- trigonal RbInBiH (P3m1): MACE-MPA-0 (machine-learned potential) elastic constant C44 11.09 GPa, Hill-averaged Poisson ratio 0.293, longitudinal acoustic velocity (polycrystalline average) 2.476 km/s, aggregate shear-wave velocity VS 1.339 km/s, Debye temperature ΘD from the average sound velocity 140.0 K
- trigonal CoNiW₂P₄ (P-3m1): r2SCAN average volume per atom 13 A^3/atom
- Al3B4N6As (R3m): vdW-DF-C09 N(E) within ~0.4 eV of EF 0.055 states/eV per atom
- trigonal discandium carbide (Sc₂C) (P-3m1), at p = 4 GPa: AM05 N(E) within ~0.2 eV of EF 0.871 states/eV per atom, average electron speed at the Fermi level 2.054 10⁵ m/s
- trigonal Ti₂SnSe₆ (P-31m), at p = 1 GPa: r2SCAN+D3(BJ) a-axis length 6.329 Å, unit-cell edge length c 5.920 Å, mass per unit volume 5.565 g cm⁻³, mean nearest-neighbour (NN) spacing 2.578 Å, shortest Se–neighbor distance in the first coordination shell 2.565 Å, longest Se–neighbour distance in the first coordination sphere 2.687 Å
- LiZrRhSn (F-43m): MACE-MPA-0 (machine-learned potential) bulk elastic modulus 138 GPa
- monoclinic C₄HN₅ (P2₁/c), +2.4% (010) biaxial strain: rVV10 CBM effective mass 2.81 m_0
- Nb2Ru (P-3m1): LDA (remark: doubtful: it includes the strain energy of another functional's geometry) ΔHf -0.2 eV per atom
- Ca8Co (Fm-3m): HISS longitudinal acoustic velocity (polycrystalline average) 4.042 km/s, aggregate shear-wave velocity VS 2.188 km/s, Debye temperature ΘD from the average sound velocity 213.2 K
- tetragonal Co₃PtN (P-4m2): optB88-vdW (remark: not the ground state) N(E) within ~0.4 eV of EF 1.688 states/eV per atom, max. atomic spin moment ms 0.969 μ_B
- triclinic C₈H₈N₁₈O₈ (P-1), +1% (001) biaxial strain: r2SCAN+D3(BJ) hole effective mass (harmonic mean over directions) 5.114 m_0, strain energy Es 0.232 meV/atom, ⟨σ∥⟩ (tension positive) 0.352 GPa
- K2AuI3Br2 (P-1): PBEsol ΔHf -1.0 eV per atom
- orthorhombic ZnPtO₃ (Cmmm): MACE-MPA-0 (machine-learned potential) ΔHf -1.0 eV per atom
- CTe2 (P42/mnm): optB88-vdW CBM effective mass 0.66 m_0
- orthorhombic CrSiO₃ (Pmma), 120° spiral magnetic order: HSE06 max. atomic spin moment ms 3.658 μ_B, energy relative to the ferromagnetically initialized state -49.15 meV per Cr atom
- triclinic ZnGa₂SeTe₃ (P1), ordering with P1 symmetry, 42% of pairs unlike: HSE06 energy difference ΔE with respect to the P1 arrangement having 50% dissimilar-atom pairs 3.760 meV/atom